Q: What does r2SCAN give for CdY [#221]?
A: The elastic stiffness c44 is 48.22 GPa, the Poisson's ratio (Voigt–Reuss–Hill average) is 0.279, the isotropic aggregate VP is 4.043 km/s, the polycrystalline shear wave velocity is 2.238 km/s and the Debye temperature from elastic constants is 250.6 K.